First-principles data

r2SCAN ΔSCF on r2SCAN+rVV10 geometries predicts that a surface O atom (bonded to H and Al; accepting an H bond from O; level with the adsorbate-free surface's top heavy atom; one of 2 alike) beside reacted Hf(NMe2)4 (turned into C8H26HfN4 (with H2 from the slab, on O)) on AlN(0001) with 75% OH and 25% H2O on the top-layer Al sites (adsorbed at a surface density of 1.00 × 10¹⁴ per cm²) (remark: its lab check passed, but had no case like this; the slab has an unscreened polarization field; the surface is metastable, as it has a lower form; the slab's own field lowers the top's lines by roughly 0.55 eV against the substrate's; other products may be lower) has an O 1s core ionization energy (relative to the vacuum level of the surface with no adsorbate, calibrated using one experimental peak) of 535.98 eV.
r2SCAN ΔSCF on r2SCAN+rVV10 geometries gives an O atom (bonded to H and C, and to Cu of the surface; donating an H bond to O) of intact adsorbed EtOH on bare Cu2O (111) substrate (adsorbed at a surface density of 0.81 × 10¹⁴ per cm²) (remark: its lab check passed, but had no case like this; another termination may be more stable; the surface is metastable, as it has a lower form; includes a rearrangement of the slab) an O 1s core ionization energy (relative to the vacuum level of the surface with no adsorbate, calibrated using one experimental peak) of 538.71 eV, an O 1s binding energy shift relative to the substrate peak of 2.98 eV, an O 1s core-level shift excluding final-state screening, relative to the same line of the substrate of 1.12 eV and a screening component of the substrate-referenced oxygen 1s binding-energy shift of 1.86 eV.
RPBE ΔSCF on r2SCAN+rVV10 geometries gives an O atom (bonded to H and O, and to W of the surface) of intact adsorbed H2O2 on adsorbate-free W(110) (adsorbed at a surface density of 0.88 × 10¹⁴ per cm²) (remark: its lab check passed, but had no case like this; at best metastable, as a reacted form is lower) an O 1s binding energy (referenced to the Fermi level, calibrated to one measured line) of 533.02 eV.
r2SCAN ΔSCF on r2SCAN+rVV10 geometries predicts that a surface O atom (bonded to Zn, and to Cl of the adsorbate; 0.7 Å above the adsorbate-free surface's top heavy atom) beside reacted ClF3 (split into ClF2 (on O and Zn) and F (on Zn)) on hydroxylated wurtzite ZnO(0001), with 5.6 bridging OH per nm² (coverage 0.92 per nm²) (remark: its lab check passed, but had no case like this; the slab has an unscreened polarization field; the slab's own field lowers the top's lines by roughly 0.2 eV against the substrate's; other products may be lower; less sure, as electrons probably drifted into a level that the hole pulls down) has an O 1s core ionization energy (relative to the vacuum level of the surface with no adsorbate, calibrated using one experimental peak) of 536.29 eV and an O 1s binding energy shift relative to the substrate peak of 3.02 eV.
LAK ΔSCF on r2SCAN geometries gives an O atom (bonded to 1 Al at 2.01 Å, 1 Ti at 2.03 Å and 2 Hf at 2.09 to 2.12 Å; 2.4 Å from the defect's centre; 1.5 Å into the monoclinic HfO2(001) from the electrode's outer plane) at interstitial H (1.8 Å into the monoclinic HfO2(001) from the electrode's outer plane) in a stack of Ti3AlC(001)/m-HfO2(001)/Ti3AlC(001) MIM structure (remark: atoms' shifts narrowly missed their lab check; one small model of the interface; the stack's own moments are left out; the oxide's binding energies are probably too high) an O 1s BE (vs. EF, calibrated to one measured line) of 531.21 eV.
r2SCAN ΔSCF on r2SCAN+rVV10 geometries gives a surface O atom (bonded to 3 Hf, and to Mo of the adsorbate; 1.6 Å below the adsorbate-free surface's top heavy atom) beside the adsorbed product of the step O-H* + O-MoO2Cl* → (O)2MoO2* + HCl (earlier: MoO2Cl2 binds at O-H and loses Cl as HCl) on monoclinic HfO2(-111) hydroxylated to 2.3 bridged and 2.3 terminal OH groups/nm² (adsorbed at a surface density of 0.76 × 10¹⁴ per cm²) (remark: its lab check passed, but had no case like this; the product may have lower forms) an O 1s core ionization energy (relative to the vacuum level of the surface with no adsorbate, calibrated using one experimental peak) of 534.69 eV, an O 1s binding energy shift relative to the substrate peak of -0.51 eV, an O 1s core-level shift excluding final-state screening, relative to the same line of the substrate of -0.61 eV and a screening component of the substrate-referenced oxygen 1s binding-energy shift of 0.10 eV.
r2SCAN ΔSCF on r2SCAN+rVV10 geometries predicts that an O atom (in OH; bonded to H, and to 4 Cu of the surface; one of 2 alike) of reacted H2O2 (split into 2 × OH (on Cu)) on adsorbate-free Cu(100) (adsorbed at a surface density of 0.99 × 10¹⁴ per cm²) (remark: other products may be lower) has an O 1s binding energy (referenced to the Fermi level, calibrated to one measured line) of 531.41 eV.
HSE06 ΔSCF on r2SCAN+rVV10 geometries predicts that a surface O atom (bonded to Si, and to Ge of the adsorbate; 0.1 Å above the adsorbate-free surface's top heavy atom) beside the adsorbed product of the step O-Ge(OEt)3* + Sb(SiMe3)3 → O-Ge(OEt)2(Sb(SiMe3)2)* + SiMe3(OEt) (earlier: Ge(OEt)4 binds at O-H and loses OEt as EtOH) on α-cristobalite SiO2(101) with 4.9 single silanols per nm² (coverage 0.61 per nm²) (remark: its lab check passed, but had no case like this; the product may have lower forms; less sure, as electrons probably drifted into a level that the hole pulls down) has an O 1s core ionization energy (relative to the vacuum level of the surface with no adsorbate, calibrated using one experimental peak) of 537.20 eV and an O 1s binding energy shift relative to the substrate peak of -0.75 eV.
r2SCAN ΔSCF gives an O atom (bonded to 2 Al at 1.74 to 1.75 Å and 1 Pt at 2.07 Å; 1.9 Å into the amorphous Al2O3 from the electrode's outer plane) in a stack of Pt(111)/a-Al2O3/Pt(111) (remark: atoms' shifts narrowly missed their lab check; one small model of the interface; the oxide's binding energies are probably too high) an O 1s BE (vs. EF, calibrated to one measured line) of 529.59 eV.
HSE06 ΔSCF on r2SCAN+rVV10 geometries predicts that a surface O atom (bonded to 2 Ti, and to Mo of the adsorbate; 0.9 Å below the adsorbate-free surface's top heavy atom) beside intact adsorbed MoF6 on TiO2(001) (anatase, hydroxylated, terminal OH at 4.7 nm⁻²) (adsorbed at a surface density of 0.78 × 10¹⁴ per cm²) (remark: its lab check passed, but had no case like this; the real surface's full reconstruction is left out; at best metastable, as a reacted form is lower) has an O 1s core ionization energy (relative to the vacuum level of the surface with no adsorbate, calibrated using one experimental peak) of 537.18 eV and an O 1s binding energy shift relative to the substrate peak of 1.42 eV.
r2SCAN ΔSCF on r2SCAN+rVV10 geometries predicts that a surface O atom (bonded to H and Al, and to Si of the adsorbate; donating an H bond to Cl; 0.2 Å above the adsorbate-free surface's top heavy atom) beside reacted SiCl4 (split into Cl3Si (on O) and Cl (on Al)) on hydroxylated (1-102)-oriented α-Al2O3 slab with 4.1 singly coordinated and 4.1 bridging OH groups per nm² (adsorbed at a surface density of 0.82 × 10¹⁴ per cm²) (remark: its lab check passed, but had no case like this; other products may be lower) has an O 1s core ionization energy (relative to the vacuum level of the surface with no adsorbate, calibrated using one experimental peak) of 538.60 eV, an O 1s binding energy shift relative to the substrate peak of 2.78 eV, an O 1s core-level shift excluding final-state screening, relative to the same line of the substrate of 2.51 eV and a screening component of the substrate-referenced oxygen 1s binding-energy shift of 0.27 eV.
HSE06 ΔSCF on r2SCAN+rVV10 geometries gives an O atom (in C9H17N2O3Zr; bonded to C and O, and to Zr of the surface) of the adsorbed product of the step O-Zr(C5H5)(NMe2)2* + O3 → O-Zr(C5H5)(NMe2)(NMeCH2-OOOH)* (earlier: ZrCp(NMe2)3 binds at O-H and loses NMe2 as HNMe2) on hydroxylated monoclinic ZrO2 (-111) facet with 4.5 μ-OH groups per nm² (adsorbed at a surface density of 0.75 × 10¹⁴ per cm²) (remark: its lab check passed, but had no case like this; the product may have lower forms; less sure, as electrons probably drifted into a level that the hole pulls down) an O 1s core ionization energy (relative to the vacuum level of the surface with no adsorbate, calibrated using one experimental peak) of 538.21 eV and an O 1s binding energy shift relative to the substrate peak of 3.57 eV.
PBEsol ΔSCF on r2SCAN+rVV10 geometries gives a surface O atom (bonded to 4 La; 3.4 Å below the adsorbate-free surface's top heavy atom) beside reacted SiCl4 (split into Cl3Si (on O) and Cl (on La)) on hydroxylated hexagonal La2O3(0001) (10.0 OH/nm²) (adsorbed at a surface density of 0.83 × 10¹⁴ per cm²) (remark: its lab check passed, but had no case like this; one of several forms of this termination; the surface is metastable, as it has a lower form; other products may be lower; a little less sure, as it converged slowly) an O 1s core ionization energy (relative to the vacuum level of the surface with no adsorbate, calibrated using one experimental peak) of 531.86 eV.
PBEsol ΔSCF on r2SCAN+rVV10 geometries gives an O atom (bonded to 3 Ga of the surface) of reacted W(CO)6 (split into C6O5W (on Ga and N) and O (on Ga)) on bare GaN (10-10) substrate (adsorbed at a surface density of 1.01 × 10¹⁴ per cm²) (remark: its lab check passed, but had no case like this; other products may be lower) an O 1s core ionization energy (relative to the vacuum level of the surface with no adsorbate, calibrated using one experimental peak) of 536.01 eV.
PBEsol ΔSCF on r2SCAN+rVV10 geometries predicts that an O atom (bonded to H and C, and to Si of the surface) of intact adsorbed MeOH on bare Si(111), with adatoms and rest atoms (2×2) (adsorbed at a surface density of 0.65 × 10¹⁴ per cm²) (remark: the real surface's full reconstruction is left out; less sure, as electrons probably drifted into a level that the hole pulls down) has an O 1s core ionization energy (relative to the vacuum level of the surface with no adsorbate, calibrated using one experimental peak) of 539.81 eV.
PBEsol ΔSCF on r2SCAN+rVV10 geometries predicts that an O atom (in C4H10AlO; bonded to C and Al, and to Si of the surface) of the adsorbed product of the step AlMe2(OiPr) → AlMe(OiPr)* + Me* on clean (0001) surface of β-Si3N4 (adsorbed at a surface density of 0.67 × 10¹⁴ per cm²) (remark: its lab check passed, but had no case like this; the surface is metastable, as it has a lower form; the product may have lower forms) has an O 1s core ionization energy (relative to the vacuum level of the surface with no adsorbate, calibrated using one experimental peak) of 538.45 eV.